Computed values

## ferroelectric LiTaO3, Rh_Ta defect
DD-RSH-CAM results
remark: less sure for a partly filled d or f shell
transition level (4-/3-) above E_v: 5.89 eV
transition level (4-/3-) below E_c: 0.66 eV

## a-In–Ga–Zn–O with cation ratio In:Ga:Zn = 10:1:1, O atom (bonded to 4 In; 3.59 Å from the defect) at an O vacancy (charge +2; the missing O was bonded to 4 In; nearest metals In at 2.1 Å, In at 2.2 Å, In at 2.5 Å, In at 2.6 Å and Zn at 3.4 Å)
HSE06 on r2SCAN geometries results
remark: such values missed their lab check; a learned potential made the glass
C_Q (e²qQ/h) of ¹⁷O: 2.69 MHz

## NiAl (#221), Cr diffusing by the vacancy mechanism, on Ni's site, paired with a vacancy of Ni
optB86b-vdW on r2SCAN geometries results
transition-state chromium magnetic moment: 2.32 Bohr magnetons

## H3O⁺-promoted hydrolysis of the Si–N bond of the Si3N4 model cluster SiF3-N(SiH3)2 in water, 6 further explicit waters, etchant at 1 mol/L, associative path
PBE0-D3(BJ)/SMD//B3LYP-D4 results
remark: this method missed its lab check; probably too high, as the hydronium must stay beside the bond; ωB97M-V's Si-N barriers are far below those from measured etch rates
Gibbs free energy barrier at 25 °C (largest rise from the reactants or any preceding minimum): 42.6 kJ/mol
log10 k (Eyring, per bond, k in s⁻¹, 25 °C, 1 M etchant): 5.3

## organosilicate glass (SiCOH) with CH3/Si = 1/3 (Si30C10O55H30 model), reaction Si-CH3 + H2S → Si-SH + CH4 of one molecule with one Si-CH3 bond, at one 1.84 Å bond picked for a low transition state, with the attacked Si bonded to 3 O and 1 C, and the leaving C to 3 H and 1 Si at angles of 111°, 111° and 111° to the bond
r2SCAN+rVV10 results
remark: barely checked against measurements; the glass is a bond-switching model; probably about 0.2 eV too low, to judge by coupled cluster on molecules
transition state energy E_TS (referenced to the free gas and pristine glass): 2.06 eV
activation energy relative to the molecule's lowest-energy state next to the bond: 2.45 eV

## H-decorated N vacancy near the interface of Al0.25Ga0.75N grown pseudomorphically on GaN(0001), 1.6 Å into the Al0.25Ga0.75N from interface 2, the N face, (000-1), of GaN against Al0.25Ga0.75N
HISS results
remark: one site in one model; not checked against measurements
detachment energy of hydrogen as a free atom, with the charge state staying at +1: 1.44 eV
detachment energy of hydrogen as a free atom, with the charge state staying at 0: 2.58 eV
energy cost of removing the bound H as a free atom with E_F at the conduction band edge of GaN: 2.30 eV

## Nb2N (#162), C trapped at a vacancy of N, the lowest of the inequivalent N sites, C next to 6 Nb, including the vacancy's formation, C taken from diamond, removed N referred to the pure element
PBEsol on rescaled r2SCAN geometries results
remark: not checked against measurements
solution energy without ZPE correction: 1.33 eV

## GaN(10-10) surface without adsorbates, reaction N2H4(g) → NH2* + NH2* (dissociative adsorption; NH2 goes to the Ga atom and NH2 to the N atom) at two bonded surface atoms (bare Ga and bare N), 1.32 nm² cell
transition-state theory on ωB97M-V//r2SCAN+rVV10 results
remark: r2SCAN+rVV10 missed its lab check on barriers; its electronic state is in doubt
log₁₀ of the rate of crossing the barrier from the gas, per free site, in s⁻¹, at p = 1 Torr and T = 700 °C: -4.4
log₁₀ of the rate of crossing the barrier from the gas, per free site, in s⁻¹, at p = 1 Torr and T = 900 °C: -2.9
log₁₀ of the rate of crossing the barrier from the gas, per free site, in s⁻¹, at p = 1 Torr and T = 1100 °C: -1.8
log10 of the surface reaction rate constant in s⁻¹, starting from the adsorbed state, at 700 °C: -2.6
log10 of the surface reaction rate constant in s⁻¹, starting from the adsorbed state, at 900 °C: 0.6
log10 of the surface reaction rate constant in s⁻¹, starting from the adsorbed state, at 1100 °C: 2.9